Compound & Symmetry & Method & Remark & ΔH$_{f}$ [eV/atom] \\
\hline
monoclinic InGa$_{3}$Al$_{2}$As$_{5}$N & No. 8 & SevenNet-0 (machine-learned potential) & - & -0.26 \\
hexagonal TiMoN$_{2}$ & No. 187 & DFT-PBE & doubtful: it includes the strain energy of another functional's geometry & -1.01 \\
tetragonal Ta$_{2}$Ga$_{3}$ & No. 83 & PET-OMat-S (machine-learned potential) & - & -0.14 \\
tetragonal Zr$_{2}$PtZn & No. 99 & DFT-r2SCAN & doubtful: it includes the strain energy of another functional's geometry & -0.61 \\
NaLaZn3CdP4 & Pm & DFT-PBEsol & - & -0.55 \\
CdHgZnS3 & P3m1 & DFT-PBEsol & - & -0.50 \\
NaPd3 & I4/mmm & PET-OMat-S (machine-learned potential) & - & 0.00 \\
monoclinic Hf$_{4}$ZnSn & No. 12 & DFT (LDA) & - & -0.25 \\